Simulation summary

| formula | method | effective work function [eV] |
|---|---|---|
| ZrN gate on 1.8 nm of HfO₂ over 0.82 nm of interfacial SiO₂ (1 Al and 1 Y in the atomic plane of the cap) | PBEsol interface lineup with HSE06 oxide band edges | 3.41 |
| MoC/HfO₂ (2.2 nm)/SiO₂ (0.5 nm) with 1 C and 2 N in the oxygen plane | PBEsol interface line-up with HSE06 oxide band edges | 4.51 |
| TaC on a 1.4 nm/0.4 nm HfO₂/SiO₂ gate dielectric (2 O-plane N, 3 contact-plane Ru) | PBEsol interface lineup with HSE06 oxide band edges | 4.31 |
| WC on 2.3 nm HfO2 and 0.5 nm SiO2, cap plane with 1 Y, oxygen plane with 3 N | PBEsol interface line-up with HSE06 oxide band edges | 4.57 |